Within DFT-LDA, CdGa2Se2Te2 (P1) (remark: doubtful: it includes the strain energy of another functional's geometry) is found to have a formation energy per atom of -0.42 eV atom⁻¹.
Within r2SCAN meta-GGA, P incorporated on the Se sublattice in NiCo$_{2}$Se$_{4}$ (nickel cobalt selenide) (I4$_{1}$/amd, #141) (1 out of 16) is found to have an a-axis lattice constant of 6.924 Å, a cell length c of 9.780 Å, an average of the 4 shortest interatomic distances from the doping site of 2.235 Å and a relative change in volume per atom of -1.133 %.